- Sn5Ge2Si5 in Pm, Pb substituting for Sn (next to 1 Ge and 3 Sn), 1 in 10: r2SCAN+SOC near-Fermi-level density of states (DOS, window half-width ≈ 0.4 eV) 0.107 states/eV per atom
- (010) orthorhombic MgZnSe2 surface in Pmc21, film 7.1 angstroms in thickness: MS0 (remark: doubtful: it includes the strain energy of another functional's geometry) surface formation energy 0.46 J/m2
- orthorhombic In4GaP3As2 in Imm2: DFT-PBEsol Θ_D (elastic) 286.4 K
- monoclinic CaBiO2Cl in P21/m: DFT-HSE06 volume per atom 20.0 Å^3/atom
- monoclinic BaHf2O5 in C2/m, hydrogen substituting for oxygen (site 5 of 8), 1 in every 30 substituted: DFT-r2SCAN substitution energy E_sub 5.78 eV
- cubic MgZrRhIn in F-43m, neutral antisite magnesium on the zirconium sublattice, supercell size: 32 atoms: SCAN+rVV10 (remark: doubtful: the moment doesn't fit the electron count, so bands are partly filled on this k-mesh) net spin magnetization integrated over the cell 0.955 μ_B, largest local spin magnetic moment μ_spin 0.052 μ_B
- Mn4Fe2GeSi in P-4m2, neutral Fe-on-Si antisite, 32-atom cell, from the pure elements: DFT-PBEsol (remark: doubtful) E_form 2.35 eV
- rhombohedral Pb2TiSnO6 in R3, indium substituting for lead (site 2 of 2), 1 in every 8 substituted: DFT-PBEsol (remark: doubtful: it relaxed to a cell whose proportions differ from the given one's by over 8%) net spin magnetization integrated over the cell 0.556 μ_B, largest local spin magnetic moment μ_spin 0.091 μ_B
- ZnAl in P4/nmm, (100) surface, 7.0 Å film: PET-OMat-S (machine-learned potential) surface formation energy 0.86 J/m2
- tetragonal HfZr3O8 in P-4m2, yttrium substituting for zirconium (site 1 of 2), Y doping level: 16.7%: DFT-HSE06 calculated widest DOS gap near the Fermi level E_F 5.458 eV, calculated occupied-unoccupied gap 0.000 eV, net spin magnetization integrated over the cell 1 μ_B, largest local spin magnetic moment μ_spin 0.130 μ_B
- (100) orthorhombic KAuSe surface in Cmcm, film 9.7 angstroms in thickness: HSE12s calculated VBM–CBM gap 2.57 eV
- (11-20) hexagonal InSn3 surface in P-6m2, film 4.9 angstroms in thickness: DFT-PBEsol work function φ 4.18 eV